{"compound": "otherwise H-covered Si(001)-2×1 with rebonded SB steps", "system": "reaction GeH4(g) → GeH3* + H* (dissociative adsorption) at two neighbouring rebonded atoms at a step's foot (bare Si and bare Si), 4.73 nm² cell", "method": "r2SCAN+rVV10", "remark": "this method missed its lab check on barriers; other bonds change too; the product isn't quite the equation's", "reverse reaction barrier [eV]": 1.17}